Calculated properties

Nb1 Pd4 V1 (C2/m)
functional: DFT-r2SCAN
largest on-site spin moment (sphere-integrated): 1.59 Bohr magnetons

Rh4 Sc1 Zn8 (I4/mmm)
functional: DFT-r2SCAN
spectral position of the reflectivity minimum: 580 nm
reflectivity at the dip: 43 %